Calculated properties

Al3AsSb2 [P3m1] by PBE0 → calculated minimum direct band gap 1.663 eV
FeNiN [P4/mmm] by DFT-r2SCAN → magnetization M 0.96 μB/atom
CdMnSe₂ (cadmium manganese selenide) [Cm, No. 8] by DFT (LDA) (remark: doubtful: it includes the strain energy of another functional's geometry) → formation energy -0.26 eV per atom
Ti-Mo-Al compound Ti₃MoAl₈ [Imm2, No. 44], (001) biaxial strain, ε = -1.5% by EAM (force field) → total energy per atom referenced to zero strain 1.443 meV per atom, average in-plane stress (tensile positive) -0.981 GPa
HfWO₅ (hafnium tungsten oxide) [Pm, No. 6] by DFT-r2SCAN → volume per atom 12.9 Å³/atom
LiPdGaCl₆ (lithium palladium gallium chloride) [P3̄1c, No. 163] by PET-MAD-S 1.6 (machine-learned potential) → volume per atom 19.9 Å³/atom
SnPtSe₄ (tin platinum selenide), nanosheet, in-plane ε_xx = ε_yy = +3% by DFT-PBE → conduction band minimum below the vacuum level 4.69 eV
HfMo₂WN₂ (hafnium molybdenum tungsten nitride) [P4mm, No. 99] by LAK → near-Fermi-level density of states (DOS, window half-width ≈ 0.2 eV) 0.325 states/eV per atom